Calculated properties

Na$_{2}$Mn$_{2}$Se$_{3}$ (space group C2/c, no. 15); r²SCAN; energy above the convex hull 0.0 meV atom⁻¹; E$_{coh}$ per atom 3.45 eV per atom; ρ$_{calc}$ 3.85 g cm⁻³
Cs$_{2}$K$_{4}$Cu$_{2}$O$_{5}$ (space group C2, no. 5); r2SCAN+U; average Bader volume of Cs 34.9 Å^3; average Bader volume of K 19.7 Å^3; average Bader volume of Cu 15.2 Å^3; average Bader volume of O 17.9 Å^3
CaLa$_{2}$AlN (space group P4/mmm, no. 123); r2SCAN+rVV10; volume-normalised absorption cross-section of a small spherical particle in water over 400–700 nm 20 μm²/μm³; volume-normalised absorption cross-section of a small spherical particle in water over 700–1350 nm 5.8 μm²/μm³
Na$_{3}$H$_{2}$F (space group C2/c, no. 15); r²SCAN; effective electron mass at 8° to the a* axis 0.53 m_e; electron effective mass along b 0.60 m_e; electron m* at 8° relative to the c axis 0.77 m_e
Mg$_{5}$In$_{8}$Sn (space group I$\bar{4}$, no. 82); r²SCAN; imaginary part of the interband dielectric function at 0.5 eV 191; imaginary part of the interband dielectric function at 0.75 eV 133; imaginary part of the interband dielectric function at 1 eV 92; imaginary part of the interband dielectric function at 1.25 eV 63; imaginary part of the interband dielectric function at 1.5 eV 46; imaginary part of the interband dielectric function at 2 eV 25
Sc$_{3}$RhZn$_{8}$ (space group R3m, no. 160); r²SCAN; ω$_{p}$ 2.48 eV; √⟨v_F²⟩ 3.02 ×10⁵ m/s; ρ$_{0}$ × λ 26.0 ×10⁻¹⁶ Ω m²; min. plasma freq. 1.53 eV; max. plasma freq. 2.83 eV; ρλ product along the best axis 19.9 ×10⁻¹⁶ Ω m²
SrRh2SnAs (space group P4/nmm); r²SCAN; lightness (L*) 77; CIELAB red-green coordinate a* -2; b* value 9; chroma in the CIE L*a*b* colour space 9
C28H26Cu2N6S4 (space group P-1); r2SCAN+rVV10; electron effective mass along an axis tilted 6 degrees from [1$\bar{1}$0] 7.0 m_e; m$_{e}$* along [110] 13 m_e